DFT results

Ge (space group Fd-3m, cubic), (100) cleavage, cut between atomic planes 1.42 Å apart
functional: r2SCAN
unrelaxed separation energy at an opening displacement of 0.15 Å: 0.081 J/m²
unrelaxed separation energy at an opening displacement of 0.3 Å: 0.296 J/m²
unrelaxed separation energy at an opening displacement of 0.45 Å: 0.607 J/m²
unrelaxed separation energy at an opening displacement of 0.6 Å: 0.965 J/m²
unrelaxed separation energy at an opening displacement of 0.8 Å: 1.433 J/m²
unrelaxed separation energy at an opening displacement of 1.05 Å: 1.965 J/m²

Ir(hfac)(CO)2* → Ir(hfac)(CO)* + CO* step on an iridium(111) surface precovered with 7.4 silicon atoms per nm², 1.61 nm² cell, hfac: hexafluoroacetylacetonate
functional: rev-vdW-DF2
remark: the barrier may be too high, as the path starts above the reactants' lowest state
Ir–C distance in the transition state, breaking bond: 2.62 Å
ν‡ (magnitude of the imaginary frequency, fixed slab): 152 cm^-1
q_ads(TS), net Bader charge: -2.62 e
change in forward activation energy on including zero-point energy: -0.06 eV

hydrolysis of the Ge–O bond of Ge(OH)3-OH in aqueous solution, 3 further explicit waters, in pure water, associative path
functional: LC-ωPBE-D3(BJ)/SMD//B3LYP-D4
remark: this method missed its lab check; in ωB97M-V/SMD it lies below a neighboring minimum, so is no barrier from that side
Gibbs energy ΔG at 25 °C of transition state 2 (2 hydrogen transfers) referenced to infinitely separated reactants: 60.6 kJ mol⁻¹
Gibbs energy ΔG of transition state 3 (involving 2 hydrogen transfers) at 25 °C referenced to the reactants at infinite separation: 61.7 kJ mol⁻¹
TS4 Gibbs energy ΔG referenced to the separate reactants at 25 °C (Ge–O bond rupture): 38.0 kJ mol⁻¹

SiF2CH3 on the (111) surface of platinum
functional: r2SCAN+rVV10//rev-vdW-DF2
remark: the same calculation in rev-vdW-DF2 missed its lab check
formation energy (gas-phase reference states: CH4, SiH4, HF, H2): -4.22 eV